Simulation summary

PET-MAD-S 1.6 (machine-learned potential) gives IrSbTe in P2_1/c, monoclinic a compression modulus of 114 GPa. PET-OMAD-S (machine-learned potential) gives the magnesium lithium tin sulfide MgLi2SnS4 in I-42m, tetragonal a compression modulus of 40 GPa. DFT-PBEsol predicts that the Y-Fe-In compound YFeIn5 in P4/mmm, tetragonal has a compression modulus of 71 GPa. PET-OMat-S (machine-learned potential) gives the Fe-Cr compound Fe7Cr6 in R-3m, rhombohedral a compression modulus of 116 GPa. DFT (LDA) predicts that vanadium disulfide in Pa-3, cubic (remark: doubtful: this method may have relaxed the cell to another structure than the given one) has a compression modulus of 136 GPa. DFT-r2SCAN predicts that the Mg-Ag-In compound Mg5Ag6In in Immm, orthorhombic has a compression modulus of 74 GPa. PET-OMAD-S (machine-learned potential) predicts that the tantalum lead carbide Ta5Pb2C3 in R-3m, rhombohedral has a compression modulus of 175 GPa. PET-OMat-S (machine-learned potential) gives ordered MgBe2Se1.5Te1.5 in P3m1, trigonal a compression modulus of 51 GPa.